Computed values

| Crystal | Symmetry | System | Theory | Lowest q = 0 optical phonon frequency ν_opt (minus sign if imaginary) [cm-1] |
|---|---|---|---|---|
| Ba2ZrPbO6 | P4/mmm | biaxially strained by -1.2% in the (001) plane | SevenNet-l3i5 (machine-learned potential) | 68.92 |
| Hf2NbMo2C5 | I4/mmm | - | PET-MAD-S 1.6 (machine-learned potential) | -61.86 |
| InGaPSb | Pmm2 | -1.6% biaxial strain in the (001) plane | DFT-PBE | 51.50 |
| YScLa2O6 | P-3m1 | - | SevenNet-0 (machine-learned potential) | -171.9 |
| ordered Ge0.75Si0.25 | P3m1 | - | PET-OMAD-S (machine-learned potential) | 51.35 |
| In4Se3S | P3m1 | - | PBE+D3(BJ) | 18.03 |
| Li2BiGaO4 | P-3m1 | - | MACE-MPA-0 (machine-learned potential) | -146.1 |
| ordered Hf0.5Zr0.5C | P4/mmm | - | DFT-r2SCAN | 179.1 |
| RbLuO2 | R-3m | - | DFT-PBE | 65.18 |
| TaAsBr | - | ultrathin sheet | DFT-PBE | 100.4 |
| vacancy-ordered double perovskite Cs2SnCl6 | - | biaxially strained by -2% in the (001) plane | PET-OMAD-S+D3(BJ) (machine-learned potential) | 54.09 |
| CdIn2O4 | Fd-3m | using the ZnIn2O4 cell parameters | MACE-MPA-0 (machine-learned potential) | 64.77 |